[PBE+D3(BJ)] CdI2-type magnesium chloride: calculated minimum direct band gap = 5.568 eV; vs experiment: MgCl2 (R-3m): band gap 9.2 eV
[PBEsol] PbSnSTe (R3m): softest optical mode frequency at q = 0 (negative if unstable) = 35.36 1/cm
[SevenNet-0 (machine-learned potential)] (1 1 0)-oriented ordered Hf0.5Zr0.5N surface (P4/mmm), slab thickness = 9.1 Å: surface formation energy = 0.97 J m⁻²
[r2SCAN+rVV10] NiTeSe (P3m1), Fe_Ni defect, 1 out of 9: lattice constant a = 3.709 Å, length of lattice vector c = 5.115 Å, mean dopant-site bond length (CN = 6) = 2.535 Å, relative change in volume per atom = 1.173 %
[PBE] cubic magnesium phosphide, Ge_P defect (site 2 of 2), 1 out of 16: substitution energy = 2.48 eV
[r2SCAN] LiBeP (P4/nmm) (remark: doubtful: it includes the strain energy of another functional's geometry): enthalpy of formation = -0.66 eV atom⁻¹
[r2SCAN] ordered In0.25Al0.75As0.25Sb0.75 (R3m), Cd_In defect, 1 out of 4: substitution energy = 0.47 eV
[MS2] Ag3LiCd2 (P-3m1) (remark: doubtful: it includes the strain energy of another functional's geometry): mixing energy relative to AgCd and AgLi in the Pm-3m structure = -28.23 meV atom⁻¹